| Formula | System | Functional | Remark | Result |
|---|---|---|---|---|
| low-density amorphous InGaZnO₄ (5.53 g/cm³) | O atom (neighbours Ga at 1.85 Å (which has 4 O), Ga at 1.90 Å (4 O), In at 2.16 Å (6 O)), defect-free, quenched sample 2 | LAK ΔSCF on r2SCAN geometries | not checked against measurements; a learned potential made the glass | core-electron binding energy shift ΔCEBE of O 1s from the O mean in the defect-free film 0.47 eV |
| hydroxylated α-cristobalite SiO₂(101) (single silanols, 4.9 OH/nm²) | O atom (in C3H9O3Si; bonded to H and O; accepting an H bond from O, donating an H bond to O) of the adsorbed product of the step O-SiMe3* + O3 → O-SiMe2(CH2-OOOH)* (earlier: SiMe3(NMe2) binds at O-H and loses NMe2 as HNMe2), coverage 0.61 per nm² | PBEsol ΔSCF on r2SCAN+rVV10 geometries | not checked against measurements; the product may have lower forms; less sure, as electrons probably drifted into a level that the hole pulls down | ΔBE(O 1s) vs. O bonded to O in O₃(g) -2.09 eV |